Crystal & Symmetry & System & Method & Remark & Activation energy of diffusion at a fixed vacancy concentration [eV] \\
\hline
TaC & Fm-3m & Cd migration by the vacancy mechanism, on C's site, paired with a vacancy of C & optB86b-vdW on r2SCAN geometries & the same calculation in r2SCAN missed its lab check & 3.03 \\